When F_i in cubic indium(III) oxide (charge 0, spin 1/2, about C1 symmetry, nucleus: In with 6 O at 2.16 to 2.26 Å and 1 F at 2.17 Å, 2.17 Å from the atom with the most spin) is calculated with r2SCAN on HSE06 geometries, the quadrupole coupling eQVzz/h of ¹¹⁵In is -102 MHz and the net spin on the atom (in its Voronoi cell) is -0.004 electrons.
When Hg on Ga's site in InGaZnO4 in P2/m (Ga and Zn ordered in rows, charge 0, spin 1/2, about Cs symmetry, nucleus: In with 6 O at 2.15 to 2.22 Å, 5.67 Å from the atom with the most spin, mean of 2 alike) is calculated with PBEsol on HSE06 geometries, the quadrupole coupling eQVzz/h of ¹¹⁵In is 153 MHz and the net spin on the atom (in its Voronoi cell) is 0.000 electrons.